Simulation summary

[rev-vdW-DF2] surface reaction Ru(cyclo[CH₂CHCHCHCHCH])(C₆H₆)_ads → Ru(C₆H₆)_ads + cyclo[CH₂CHCHCHCHCH]_ads on Ru(101̄1): transition-state Ru–C bond length for the bond being broken = 2.41 angstrom, magnitude of the TS imaginary frequency with the slab atoms held fixed = 79 1/cm, net Bader charge of the adsorbate at the transition state = -0.77 e, ZPE difference between transition state and initial state = -0.05 eV